Computed values

Calculations on PtCu2 (10-10) (P-3m1) (9.2 Å thick film) with DFT-r2SCAN yield a surface energy σ of 1.86 J/m².

Calculations on a magnesium atom occupying a copper lattice site in Sr2CuO3 (Immm) (1 out of 5) with PET-MAD-S 1.6 (machine-learned potential) yield a ΔE_sub of -2.69 eV.

With DFT (LDA), we obtain for a slab model of the (101) surface of Rh5Zn (t_film ≈ 10 Å, surface ∥ parent {331}_cubic, outermost Rh → Pt) a DOS within ~0.2 eV of E_F of 1.253 states/eV per atom.

With DFT-PBEsol, we obtain for Ca2RuIrO6 (C2/m) (remark: doubtful) a volume of 11.0 Å³ per atom.

Calculations on VIr5 (Cmmm) with DFT-PBEsol yield a DOS within ~0.2 eV of E_F of 0.635 states/eV per atom.

Calculations on the (11-20) surface of Cs2TcF6 (P-3m1) (6.2 Å film) with DFT-HSE06 (remark: doubtful: the average over energy may be far from the value at the Fermi level itself, and can even change the other way) yield a DOS within ~0.2 eV of E_F of 0.603 states/eV per atom.

Calculations on neutral antisite potassium on the sodium sublattice in CsKNaP (P-3m1) (32-atom cell, chemical potentials of the pure elements) with DFT (LDA) (remark: doubtful: it includes the strain energy of another functional's geometry) yield an energy of formation of 0.19 eV.

Calculations on K2AuAgO4 (0 1 0) (Amm2) (6.4 Å thick film) with DFT-r2SCAN yield a surface energy σ of 0.26 J/m².

With DFT-HSE06, we obtain for AgCuAuI4 (C2) (remark: doubtful: it includes the strain energy of another functional's geometry) a ΔH_mix relative to AgCu2I4 (I-4) and AgAu2I4 (I-4) of 0.391 meV per atom.

With DFT-r2SCAN, we obtain for C substituting for Se in wurtzite CdSe (P63mc) (1 in 18) a ΔE_sub of 6.46 eV.

Calculations on a copper atom occupying a magnesium lattice site (site 2 of 2) in Mg2SiO4 (P-3m1) (1 out of 12) with LMBJ yield a cell spin magnetic moment of 1 μB and a largest local magnetic moment (spin contribution) of 0.820 μB.

Calculations on W substituting for Sc in ScHCl (R-3m) (1 in 8) with DFT-r2SCAN (remark: doubtful: it includes the strain energy of another functional's geometry) yield a ΔE_sub of 5.79 eV.

Calculations on GaAl3Sb2As2 (Amm2) with SCAN yield a hole effective mass m_h* harmonically averaged over directions of 0.155 m₀.

With rSCAN, we obtain for the (10-11) surface of CaBe2P2 (P-3m1) (8.7 Å film) (remark: doubtful: it includes the strain energy of another functional's geometry) a surface energy σ of 0.51 J/m².

With DFT-r2SCAN, we obtain for CuPtSb (0 0 1) (Cmce) (9.7 Å thick film) a surface energy σ of 1.29 J/m².

With TASK, we obtain for Fr2ThI6 (10-10) (P-3m1) (14.5 Å thick film) a conduction band minimum below the vacuum level of 1.99 eV.